Calculated properties

Crystal  Case  Theory  Remark  Height-matched single-line IR intensity gained per simulation cell [km/mol]
bare Rh(111)  gain peak (mostly the umbrella of CH3 bonded to three Rh) in the infrared difference spectrum (after less before, reacting groups only, field normal to the surface, 20 cm-1 line width) of the step InMe3 → InMe2* + Me*, 1.0 nm² cell  r2SCAN+rVV10  not checked against measurements; the product may have lower forms  7.1